According to r²SCAN, ordered Ga2S2Te0.75Se0.25 in Pmm2 has a mh* (harmonic average over directions) of 1.923 m_0 and a ΔE_mix vs. I41md Ga2S2Te and I41md Ga2S2Se of 1.892 meV atom⁻¹.

At the r2SCAN+rVV10 level, WZ AlAs shows a mh* (harmonic average over directions) of 0.337 m_0.